O4Se4TiY4 (C2/m), missing O atom, 4i, frac. coords. 0.32 0 0.59, growth conditions minimizing the defect's E_form
functional: r²SCAN with HSE06 band edges
remark: further charges may be stable; By its imaginary polar vibration the perfect crystal would distort at 0 K, and these numbers are for the undistorted form
formation energy with Fermi level at valence band top (charge +2): -1.49 eV
formation energy with Fermi level at valence band top (charge +1): -0.31 eV
formation energy with Fermi level at valence band top (charge 0): 0.88 eV